Calculated properties

| Crystal | Space group | Case | Functional | Remark | Result |
|---|---|---|---|---|---|
| wurtzite Zn0.67Mg0.33O with Li on 4.17% of the cation sites and compensating vacancies on 2.08% of the O sites | - | zero stress, one Zn30Mg16Li2O47 special quasirandom structure (SQS) | r2SCAN+rVV10 | - | V/N_cation 23.48 Å³; axial ratio c/a 1.585; mean internal coordinate u 0.3860 |
| single Mo atom on suspended pristine single-layer 1H-MoS2, 6% biaxial tension applied | - | - | r2SCAN+rVV10 | not checked against measurements; may not be converged; assumes that the spin changes freely | energy barrier for passing through the monolayer from its lowest-energy site 2.06 eV |
| Sc + Hg system (two neutral atoms in free space) | - | energetically lowest electronic state obtained | scalar-relativistic r2SCAN | - | energy of the next electron configuration found above the lowest at 0.3 Å separation 0.36 eV; energy of the next electron configuration found above the lowest at 0.35 Å separation 0.28 eV; energy of the next electron configuration found above the lowest at 0.45 Å separation 0.17 eV; energy of the next electron configuration found above the lowest at 0.5 Å separation 0.16 eV; energy of the next electron configuration found above the lowest at 0.6 Å separation 0.94 eV; energy of the next electron configuration found above the lowest at 0.7 Å separation 0.81 eV |
| cubic zincblende Al0.75Sc0.25N having O on 6.25% of its anion sites and compensating vacancies on 2.08% of its cation sites | - | zero stress, one Al35Sc12N45O3 special quasirandom structure (SQS) | PBEsol | not checked against measurements | a-axis length 4.493 angstrom |
| zinc-blende InP | F-43m | vacancy on P's site, charge +3, no free-carrier scattering, 1e20 defects/cm³, 300 K, relaxation-time approximation | PBEsol (partly with r2SCAN force constants) + T-matrix and Boltzmann transport | the same calculation in r2SCAN missed its lab check on dopants that give free carriers; the defect's scattering is probably a little low; a lower structure may have been missed; this charge state may not be the stable one | phonon frequency at 50% thermal conductivity accumulation 0.75 THz; phonon mean free path ℓ at which the normalised accumulated κ is 50% 430 nm |
| reaction Sc(Me-amd)* + H* → Sc* + HMe-amd* on Sc/Si-terminated ScSi(010) (axes c < a < b) | - | HMe-amd: N,N'-dimethylacetamidine, Me-amd: N,N'-dimethylacetamidinate | rev-vdW-DF2 | this method puts whole depositions too far uphill; the program warned about an electronic state | reaction energy with each species adsorbed separately 2.26 eV |
| CH3C(CH2)CH2/Mo(110) | - | - | optB88-vdW//rev-vdW-DF2 | the same calculation in rev-vdW-DF2 missed its lab check | E_f (vs. CH4(g), H2(g)) 1.63 eV |
| wurtzite AlN with Sc on 41.7% of the cation sites | - | (0001) film at -2% biaxial strain, one quasi-random Al28Sc20N48 cell, lowest unconstrained path found for polarization reversal in 48 formula units | LDA | not checked against measurements | ferroelectric switching barrier 61.7 meV per formula unit |